At the PBEsol on HSE06 geometries level, a Ga dopant on a Zr site paired with a N dopant on an O site in m-ZrO₂ (charge +3, spin 1/2, on the O site with 3 Zr at a mean 2.09 Å, about C1 symmetry, nucleus: Zr with 7 O at 2.03 to 2.43 Å, 3.44 Å from the atom with the most spin) (remark: the isotropic part lacks core polarization) shows an axial hyperfine parameter b of ⁹¹Zr (defined by A∥ = a + 2b) of -1.32 MHz.

According to DFT-HSE06, Mg on Hf's site next to Ti on Hf's site in HfZrO4 (Pc) (polar orthorhombic phase, Hf and Zr in alternate (001) planes, charge -1, spin 1/2, about C1 symmetry, nucleus: Zr with 7 O at 2.03 to 2.29 Å, 2.29 Å from the atom with the most spin) (remark: this charge is never the stable one; the isotropic part lacks core polarization) has an axial hyperfine parameter b of ⁹¹Zr (defined by A∥ = a + 2b) of -0.22 MHz.